Simulation summary

r2SCAN predicts that Zr4Ru3Cu in Pmmm has a Zr-4d N(EF) per eV per Zr atom of 0.53, a Ru-4d N(EF) per eV per Ru atom of 0.24 and a Cu-3d N(EF) per eV per Cu atom of 0.21. r²SCAN+U+rVV10 predicts that NaCaMnCl5 in C2/c has a computed smallest direct band-gap energy Eg,dir of 4.98 eV. r²SCAN+rVV10 gives LaBiOTe2 in P4/nmm an energy separation between the two highest valence bands of 0.00 eV. r2SCAN predicts that Ta3Al3C in Fd-3m has a DOS at the Fermi level (SOC included) of 0.38 per eV per atom and an E_coh with spin-orbit coupling of 6.31 eV atom⁻¹. r2SCAN predicts that recoil-free γ-ray resonance absorption by ruthenium-99 in LaYRu2Si4 in Pm has a ⟨δ⟩ relative to Ru metal of -0.25 mm/s. r2SCAN predicts that CuAsTe in C2/m has a magnitude of CQ(As) of 77.9 MHz, a max. NQR freq. (As) of 39.1 MHz, an electric field gradient Vzz at Te of 52.2 ×10²¹ V/m² and a quadrupole asymmetry parameter for tellurium of 0.07. r²SCAN+U+rVV10 gives TlCaVBr6 in C2/c an electron effective mass mn* (density of states) of 1.6 m_0, a Nc at 300 K of 5.2e+19 cm⁻³, an E(next same-spin CB) − E(lowest CB) of 0.02 eV, an exchange splitting between the conduction band minima of the two spin channels of 1.25 eV, an effective hole mass of 0.80 m_0 and a hole DOS mass mdh of 0.70 m_0. r2SCAN gives ZrTi2Pd4As4 in Pm a number of electrons in occupied 4s states per As atom of 1.6, a centroid of the occupied As 4s PDOS (EF = 0) of -12.00 eV, a number of electrons in occupied 4p states per As atom of 3.7 and a centroid of the occupied As 4p PDOS (EF = 0) of -4.09 eV. r2SCAN gives Bi6MgO4(AsO4)4 in P-1 an Eg (r2SCAN, no SOC) of 3.90 eV. r²SCAN+rVV10 predicts that C26H32N6NiO8 in P-1 has an average partial charge on nitrogen by Bader partitioning of -0.51 e, an average partial charge on hydrogen by Bader partitioning of 0.22 e, an average partial charge on nickel by Bader partitioning of 1.31 e, an average partial charge on carbon by Bader partitioning of 0.03 e and an average partial charge on oxygen by Bader partitioning of -0.74 e. r²SCAN+U+rVV10 gives Tl2CoBr4 in P21/m a hole effective mass mh* at 18° from the (100) normal of 1.3 m_0, a hole effective mass along the b axis of 4.7 m_0 and a hole band mass in a direction inclined at 18° to [001] of 5.1 m_0. r2SCAN predicts that recoil-free γ-ray resonance absorption by tin-119 in BaAgSn3 in I4mm has a ⟨δ⟩ relative to CaSnO3 or SnO2 of 2.29 mm/s.